PdScZn11 (C2/m) was studied in r²SCAN, where its average atomic basin volume of scandium from Bader analysis equals 12.7 Å³, its average atomic basin volume of palladium from Bader analysis equals 18.2 Å³ and its average atomic basin volume of zinc from Bader analysis equals 14.7 Å³.

Tl3TaS4 (I-43m) was studied in r2SCAN+rVV10, where its average atomic basin volume of thallium from Bader analysis equals 29.4 Å³, its average atomic basin volume of tantalum from Bader analysis equals 14.4 Å³ and its average atomic basin volume of sulfur from Bader analysis equals 30.3 Å³.

Within r2SCAN+rVV10, C14H16CdI2N4O2 (C2/c) is found to have an average atomic basin volume of nitrogen from Bader analysis of 14.2 Å³, an average atomic basin volume of hydrogen from Bader analysis of 6.0 Å³, an average atomic basin volume of cadmium from Bader analysis of 20.4 Å³, an average atomic basin volume of carbon from Bader analysis of 9.4 Å³, an average atomic basin volume of oxygen from Bader analysis of 17.7 Å³ and an average atomic basin volume of iodine from Bader analysis of 52.7 Å³.

Mg4Pt7Si6 (Im-3m) was studied in r²SCAN, where its average atomic basin volume of magnesium from Bader analysis equals 5.5 Å³, its average atomic basin volume of platinum from Bader analysis equals 22.3 Å³ and its average atomic basin volume of silicon from Bader analysis equals 13.7 Å³.

Al3CuHf3Si2 (P-62m) was studied in r²SCAN, where its average atomic basin volume of hafnium from Bader analysis equals 14.8 Å³, its average atomic basin volume of copper from Bader analysis equals 22.5 Å³, its average atomic basin volume of aluminum from Bader analysis equals 9.3 Å³ and its average atomic basin volume of silicon from Bader analysis equals 25.0 Å³.

Ca3Pd6PtB2 (R-3m) was studied in r²SCAN, where its average atomic basin volume of calcium from Bader analysis equals 13.6 Å³, its average atomic basin volume of palladium from Bader analysis equals 19.4 Å³, its average atomic basin volume of platinum from Bader analysis equals 26.0 Å³ and its average atomic basin volume of boron from Bader analysis equals 7.4 Å³.

Within r²SCAN, α-lead orthovanadate is found to have an average atomic basin volume of lead from Bader analysis of 21.6 Å³, an average atomic basin volume of vanadium from Bader analysis of 7.4 Å³ and an average atomic basin volume of oxygen from Bader analysis of 14.9 Å³.

K2Pd2Tl (R-3m) was studied in r2SCAN+rVV10, where its average atomic basin volume of potassium from Bader analysis equals 48.2 Å³, its average atomic basin volume of palladium from Bader analysis equals 29.9 Å³ and its average atomic basin volume of thallium from Bader analysis equals 31.7 Å³.

Within r²SCAN, BaSnB12 (Fm-3m) is found to have an average atomic basin volume of barium from Bader analysis of 21.5 Å³, an average atomic basin volume of tin from Bader analysis of 20.3 Å³ and an average atomic basin volume of boron from Bader analysis of 9.1 Å³.

Ca2CuGa3Ge4 (P-4m2) was studied in r²SCAN, where its average atomic basin volume of calcium from Bader analysis equals 15.0 Å³, its average atomic basin volume of copper from Bader analysis equals 17.2 Å³, its average atomic basin volume of gallium from Bader analysis equals 18.7 Å³ and its average atomic basin volume of germanium from Bader analysis equals 23.9 Å³.

Within r²SCAN, O5Pb2Te (C2/c) is found to have an average atomic basin volume of lead from Bader analysis of 21.4 Å³, an average atomic basin volume of tellurium from Bader analysis of 8.8 Å³ and an average atomic basin volume of oxygen from Bader analysis of 13.4 Å³.

Within r²SCAN, GaMoNbTi (P4mm) is found to have an average atomic basin volume of titanium from Bader analysis of 10.8 Å³, an average atomic basin volume of niobium from Bader analysis of 15.8 Å³, an average atomic basin volume of molybdenum from Bader analysis of 19.4 Å³ and an average atomic basin volume of gallium from Bader analysis of 18.5 Å³.

Within r2SCAN+rVV10, Zn(NH3)CO3 (Pna21) is found to have an average atomic basin volume of zinc from Bader analysis of 11.3 Å³, an average atomic basin volume of carbon from Bader analysis of 3.3 Å³, an average atomic basin volume of oxygen from Bader analysis of 15.9 Å³, an average atomic basin volume of nitrogen from Bader analysis of 16.8 Å³ and an average atomic basin volume of hydrogen from Bader analysis of 3.3 Å³.

Within r²SCAN, AgMgZnZr (F-43m) is found to have an average atomic basin volume of magnesium from Bader analysis of 6.0 Å³, an average atomic basin volume of zirconium from Bader analysis of 16.4 Å³, an average atomic basin volume of silver from Bader analysis of 27.2 Å³ and an average atomic basin volume of zinc from Bader analysis of 23.3 Å³.

BiCoZr (F-43m) was studied in r²SCAN, where its average atomic basin volume of zirconium from Bader analysis equals 15.4 Å³, its average atomic basin volume of cobalt from Bader analysis equals 16.4 Å³ and its average atomic basin volume of bismuth from Bader analysis equals 27.3 Å³.

BrI5Ru2 (Amm2) was studied in r2SCAN+rVV10, where its average atomic basin volume of ruthenium from Bader analysis equals 15.4 Å³, its average atomic basin volume of iodine from Bader analysis equals 38.6 Å³ and its average atomic basin volume of bromine from Bader analysis equals 31.9 Å³.